Simulation summary

compound & case & method & remark & energy of reaction with all species adsorbed separately [eV] \\
\hline
NH* dissociation into H* and N* on Ru(0001) with 5.9 preadsorbed NH per nm² & slab area 1.02 × 10⁻¹⁴ cm² per cell & r²SCAN+rVV10//rev-vdW-DF2 & not checked against measurements & -0.12 \\